{"formula": "rock-salt ScBi", "sg": "Fm-3m", "case": "-0.5% uniaxial strain along [111]", "xc": "DFT-PBEsol", "lattice constant a [angstrom]": 5.938, "ρ [g/cm³]": 8.058, "average nearest-neighbor distance [angstrom]": 2.969, "shortest Bi–X distance (X in the first shell) [angstrom]": 2.969, "maximum first-shell bond length around bismuth [angstrom]": 2.969, "mean transverse strain ε_trans [%]": 0.172, "experimental value": "unstrained ScBi (NaCl type, Fm-3m): a = 5.954 Å (X-ray diffraction)"}
{"formula": "Ni₆Pd₂GeSi₇", "sg": "Pm", "case": "-0.75% uniaxial strain parallel to [010]", "xc": "DFT-PBEsol", "lattice constant a [angstrom]": 7.762, "lattice constant b [angstrom]": 3.359, "cell parameter along the c axis [angstrom]": 7.806, "ρ [g/cm³]": 6.831, "average nearest-neighbor distance [angstrom]": 2.305, "shortest Ni–X distance (X in the first shell) [angstrom]": 2.239}
{"formula": "Fe2Co2PtNi3", "sg": "P4mm", "xc": "DFT-PBE", "lattice constant a [angstrom]": 3.629, "cell parameter along the c axis [angstrom]": 7.173, "ρ [g/cm³]": 10.56, "average nearest-neighbor distance [angstrom]": 2.506, "shortest Fe–X distance (X in the first shell) [angstrom]": 2.480, "maximum first-shell bond length around iron [angstrom]": 2.640}
{"formula": "WGeSi", "sg": "C2/m", "xc": "DFT-r2SCAN", "lattice constant a [angstrom]": 8.625, "lattice constant b [angstrom]": 3.266, "cell parameter along the c axis [angstrom]": 6.551, "ρ [g/cm³]": 11.07, "average nearest-neighbor distance [angstrom]": 2.607, "lattice angle β of the conventional cell [degrees]": 112.3}
{"formula": "Hf2S3O", "sg": "P21", "case": "+2.4% biaxial strain in the (001) plane", "xc": "DFT-PBE", "lattice constant a [angstrom]": 5.984, "lattice constant b [angstrom]": 6.126, "cell parameter along the c axis [angstrom]": 6.487, "ρ [g/cm³]": 6.585, "average nearest-neighbor distance [angstrom]": 2.306, "shortest O–X distance (X in the first shell) [angstrom]": 2.101}
{"formula": "MoLa₂N₂O₂", "sg": "P6̄m2", "xc": "DFT-PBEsol", "lattice constant a [angstrom]": 3.481, "cell parameter along the c axis [angstrom]": 9.878, "ρ [g/cm³]": 6.950, "average nearest-neighbor distance [angstrom]": 2.210, "shortest N–X distance (X in the first shell) [angstrom]": 2.010, "maximum first-shell bond length around nitrogen [angstrom]": 2.868}
{"formula": "FeHfSe", "sg": "F4̄3m", "case": "-1.2% uniaxial strain parallel to [111]", "xc": "DFT-PBEsol", "lattice constant a [angstrom]": 5.730, "ρ [g/cm³]": 11.06, "average nearest-neighbor distance [angstrom]": 2.458, "shortest Se–X distance (X in the first shell) [angstrom]": 2.454, "maximum first-shell bond length around selenium [angstrom]": 2.490, "mean transverse strain ε_trans [%]": 0.386}
{"formula": "SnZn₂GeO₆", "sg": "R3", "case": "ε_biax = +2% in the (0001) plane", "xc": "DFT-PBE", "lattice constant a [angstrom]": 5.319, "cell parameter along the c axis [angstrom]": 13.54, "ρ [g/cm³]": 6.278, "average nearest-neighbor distance [angstrom]": 1.984, "shortest O–X distance (X in the first shell) [angstrom]": 1.930, "maximum first-shell bond length around oxygen [angstrom]": 2.369}